Computed values

Within r2SCAN+U, double perovskite Ba₂CoMoO₆ is found to have a density of 6.56 g/cm³ and an energy above competing phases of -36 meV/atom.
orthorhombic CaRuO₃ in Pnma (bands: r2scan, kelvin: 600) was studied in r2SCAN+DMFT on the frontier bands at 600 K, paramagnetic, where its paramagnet's gap by DMFT on the frontier bands equals 0.0 eV. In the lab, CaRuO3 (Pnma) shows a band gap of 0 eV (a metal, no gap).
Within DFT-HSE06, tetragonal MnSn₂O₆ in P4₂/mnm is found to have a calculated band gap of 2.55 eV.
Within DFT-HSE06, triclinic Ba₁₇Cr₁₂RhS₃₆ in P1 is found to have a volume of 23.6 Å³ per atom.
Within DFT-r2SCAN, triclinic Zn₁₅CrHf₁₆O₄₈ in P1 is found to have a density of 8.22 g/cm³, an energy above competing phases of 84 meV/atom and a cohesive energy of 6.17 eV/atom.
rhombohedral CdAlSbTe in R3m was studied in HSE06 with spin-orbit coupling where it matters, at 300 K, where its density-of-states mass of the holes in HSE06 equals 0.35 mₑ.
Within DFT-r2SCAN, orthorhombic CaB₂C₆ in Fmm2 is found to have a net magnetic moment of 0.00 μB per atom.
monoclinic LiTl₃O₂ in C2/m was studied in vdW-DF-cx, where its density equals 9.26 g/cm³ and its energy above competing phases equals 18 meV/atom.
epsilon-Ag3Sn in Pmmn was studied in DFT-r2SCAN, where its shear modulus equals 26 GPa and its Young's modulus equals 72 GPa. Experimentally, it has a Young's modulus of 78.9 GPa (nanoindentation).
Within r2SCAN+rVV10, orthorhombic Na₂MgBr₄ in Pbam is found to have a density of 3.54 g/cm³, an energy above competing phases of 20 meV/atom and a cohesive energy of 3.17 eV/atom.
Within the study of a defect (r2SCAN, against HSE06's band edges), a substitutional Pd impurity at the Ge site in tetragonal ZnBeGe₂N₄ in I4̄ is found to have a defect's formation energy in mid-gap, under the growth that favours it of 6.77 eV and a defect's formation energy in mid-gap on its cheapest site, under the growth that favours it of 6.77 eV.
cubic Sc₂Rh₆P in Fm3̄m was studied in DFT-r2SCAN, where its bulk modulus equals 202 GPa.